Calculated properties

| crystal | theory | result |
|---|---|---|
| 4-coordinated vacancy neighboring one dopant atom in Mg-doped polar HfO$_2$ for Δμ(O) = −3 eV | VASP (HSE06 single points, Freysoldt) | energy depth of the first captured electron 1.92 eV; optical detrapping energy of the first captured electron 3.22 eV |
| fourfold vacancy beside Nb and Sr in Y2O3 at Δμ(O) = −2 eV | VASP (PBEsol, Makov-Payne) | energy depth of the first captured electron 2.21 eV; relaxation energy E$_{rel}$ of the first electron 1.07 eV; U parameter of the defect centre 0.504 eV; binding energy (BE) 0.410 eV |